First-principles data

Compound	Symmetry	System	Functional	Average volume per atom [Å³/atom]
Zr2PdSi2	Immm	under 4.5 GPa pressure	DFT (r2SCAN)	16.6
Li2PtIn	F-43m	-	PET-OMat-S (machine-learned potential)	16.2
KBaI2Br	P4/mmm	under 1.5 GPa pressure	DFT (r2SCAN)	51.6
SbIn3S4Te2	Cm	+1.6% uniaxial strain along [001]	DFT (PBEsol)	31.4